Computed values

Crystal	Symmetry	Functional	Remark	Result
FeV₃Ta₂	#166	PBEsol	-	electronic density of states near the Fermi level (within about 0.2 eV) 0.907 states/eV per atom; shear modulus (VRH average) 92.35 GPa; modulus of elasticity (Hill average) 244.5 GPa; elastic modulus C11 341.0 GPa; elastic modulus C12 154.0 GPa; elastic modulus C13 183.6 GPa
Rh₄Mn	#87	LDA	not the ground state	electronic density of states near the Fermi level (within about 0.2 eV) 1.245 states/eV per atom; spin polarization near EF 24.85 %; maximum local spin moment 2.806 Bohr magnetons
CaAu2Ag2	I4/mmm	HSEsol+SOC	-	electronic density of states near the Fermi level (within about 0.2 eV) 0.306 states/eV per atom
InIr₅	#189	OFR2	-	electronic density of states near the Fermi level (within about 0.2 eV) 0.922 states/eV per atom